Calculated properties

## HfSn2Se6, nanosheet
PBEsol results
ionization potential: 5.8 eV

## Nb9AsO25 (P4/n), -3% uniaxial strain along [110]
r2SCAN+rVV10 results
remark: doubtful
mean electron effective mass: 1.30 electron masses

## Li4Co7O16 (P21)
vdW-DF2 results
calculated band gap: 0.0 eV

## PbZn2S3 (P3m1)
MS0 results
calculated smallest direct gap: 1.583 eV

## BeP2 (P21/c), (010)-plane biaxial strain: -0.5%
DSH results
calculated smallest direct gap: 1.797 eV

## La2Pd2AlInGa4 (Pmm2)
PBEsol results
elastic Debye temperature: 279.6 K

## KSiO2H (Cmcm)
PBEsol results
formation energy: -1.4 eV per atom

## HgZnTe2 (Pm)
PET-MAD-S 1.6+D3(BJ) (machine-learned potential) results
volume: 31 Å³ per atom

## Hf4NbC4 (I4/m), -1% biaxial strain in the (001) plane
LDA results
density of states within about 0.2 eV of the Fermi level: 0.446 states/eV per atom

## CsKSb3 (Fmmm)
HSE06 results
calculated band gap: 0.3 eV

## Cs2ScI5 (P4/mmm)
PBEsol results
remark: doubtful
mean electron effective mass: 2.28 electron masses

## TiCoSi (P-62m)
r2SCAN results
calculated band gap: 0.0 eV

## CdZn2Bi2 (P-3m1)
PET-OMAD-S (machine-learned potential) results
volume: 25 Å³ per atom

## BaSr3Au4Si4 (C2/m)
LDA results
volume: 24 Å³ per atom

## Nb7Mn (I4/mmm)
LDA (VWN) results
density of states within about 0.2 eV of the Fermi level: 1.031 states/eV per atom

## TiNbSb (P4/nmm)
r2SCAN results
volume: 19 Å³ per atom

## K5Br4I (C2/m)
PET-MAD-S 1.6 (machine-learned potential) results
remark: without LO-TO splitting
highest zone-center phonon frequency: 132 cm⁻¹

## La4NiPt3Sn2 (Cm), under biaxial strain of +2% in the (010) plane, other dimensions fixed
LDA (VWN) results
density of states within about 0.2 eV of the Fermi level: 0.735 states/eV per atom

## B5AlN4P2 (R3), (0001)-plane biaxial strain: -1%
rSCAN results
mean electron effective mass: 0.65 electron masses

## Mo2GaC (P-6m2)
r2SCAN results
density: 8.696 g/cm³
mean distance to the nearest neighbour: 2.316 Å
lattice constant a: 2.915 Å
lattice constant c: 7.100 Å
shortest distance from Mo to another atom: 2.170 Å
measured: Mo2GaC (P63/mmc): density = 8.79 g/cm³ (theoretical density from lattice parameters)

## Nb5Se3S (Cm)
MACE-MPA-0 (machine-learned potential) results
formation energy: -0.7 eV per atom

## CuPt (Pmma)
PBEsol results
remark: doubtful
mean Fermi velocity: 3.177 10⁵ m/s

## Au2AgCu2Ga2 (C2/m)
PET-OMAD-S (machine-learned potential) results
lowest optical phonon at the zone centre (negative if imaginary): 66.53 cm⁻¹

## C6H12Cl2HgN4Se3 (P-1)
r2SCAN+rVV10 results
formation energy: -0.2 eV per atom